First-principles data

Formula & Symmetry & Theory & Result \\
\hline
Ca3Cu9Ga2 & #71 & r2SCAN & ωp 4.76 eV; square root of the mean-square Fermi velocity 6.10 ×10⁵ m/s; λ × ρ0 14.2 ×10⁻¹⁶ Ω m²; minimum plasma frequency 2.70 eV; largest principal plasma frequency 5.55 eV; product of bulk resistivity and mean free path (ρ0λ) along the optimal axis 10.6 ×10⁻¹⁶ Ω m² \\
RbK2CrF8 & #10 & r²SCAN+U & hull distance 24 meV/atom; mass density 3.12 g/cm^3 \\
PuPdPb & #194 & HSE06 & computed E_gap 0.0 eV \\
MgRhIrSn & #216 & r2SCAN & partial DOS of Rh 4d states at EF per eV and Rh atom 0.76; partial DOS of Ir 5d states at EF per eV and Ir atom 0.51; partial DOS of Sn 5s states at EF per eV and Sn atom 0.024; partial DOS of Sn 5p states at EF per eV and Sn atom 0.24 \\
TaCo4Al3 & #139 & r2SCAN & CIELAB lightness 73; redness (a*) 1; CIELAB b* (+ yellow, − blue) -3; CIE 1976 a,b chroma 3 \\
Cd2V2O7 & C2/m & r2SCAN & K/μ 3.18; longitudinal elastic wave velocity (vl) 5.36 km/s; vt 2.52 km/s; mean acoustic wave velocity 2.84 km/s; θD 350 K; minimum phonon thermal conductivity 0.99 W/mK \\
NaTlZrCl6 & #163 & r²SCAN+rVV10 & average Bader charge of Na 0.88 e; average Bader charge of Tl 0.80 e; average Bader charge of Zr 2.46 e; average Bader charge of Cl -0.69 e \\
Ce2ZrS5 & #62 & r²SCAN shifted to the HSE06 gap & computed optical absorption onset relative to Eg 0.01 eV; direct absorption edge (α = 10 μm⁻¹) 3.40 eV; absorption coefficient at 589 nm from direct transitions 2.6 per μm; ideal solar cell efficiency for a 0.5 μm thick absorber with direct absorption only 25.4 % \\
RuIrO4 & Cmmm & HSE06 & computed E_gap 0.3 eV \\
NaTl3Mn2Br9 & P-3m1 & r²SCAN+U+rVV10 & size of the spin moment per manganese atom with spin-orbit interaction included 4.28 μ_B; total spin moment (SOC included) 9.01 μB per formula unit \\
Li3BiMnO6 & #5 & r²SCAN+U & ⟨μ_spin(Mn)⟩ including induced moments 3 μ_B \\
La3Ni7Cu2 & #166 & r2SCAN & reflectivity at 450 nm 54 %; reflectivity at 550 nm 55 %; reflectivity at 633 nm 59 %; reflectivity at 650 nm 59 % \\
SrCu3P2 & C2/m & r2SCAN & ρλ along the worst axis 75.9 ×10⁻¹⁶ Ω m² \\
Ca3Au2Ga9 & Immm & r2SCAN & mean atomic volume 19 Å3/atom \\
GdSeAt & #59 & r²SCAN+rVV10 & electron m* (∥ b) 3.6 mₑ; me* along a 4.0 mₑ; effective electron mass in the c direction 25 mₑ \\
LaYAu2 & #123 & r2SCAN & Fermi-level DOS including spin-orbit effects 0.60 per eV per atom \\